Calculated properties

aqueous cleavage of the In-O bond of In(OH)2(H2O)-OSn(OH)3 (a cluster model of an oxide of In, Ga, Zn or Sn, such as IGZO or ITO) by water, 3 extra explicit H2O, pure water, hydrolysis reaction by LC-ωPBE-D3(BJ)/SMD//B3LYP-D4 (remark: this method missed its lab check; includes the metal's uptake of water; the metal may hold too few waters; forms with a further bridge, which can be much lower, were left out) → G(reactant complex) − G(separated reactants) at 25 °C -73.8 kJ mol⁻¹, activation free energy ΔG‡ for breaking the In-O bond at 25 °C (referenced to infinitely separated reactants) -38.1 kJ mol⁻¹, G(product complex) − G(separated reactants) at 25 °C -43.0 kJ mol⁻¹
gas-phase reaction IrH(CO)4 + HCl → IrCl(CO)4 + H2 by ωB97X-D3(BJ) → bond length r(Ir–H) (reactant 1, reacting bond) 1.62 Å, Ir-H Mayer BO (reacting bond, reactant 1) 0.76, Ir partial charge in the first reactant (Hirshfeld scheme) -0.02 e, second reactant's reacting H–Cl bond length 1.28 Å, Mayer bond order of the second reactant's reacting hydrogen–chlorine bond 0.99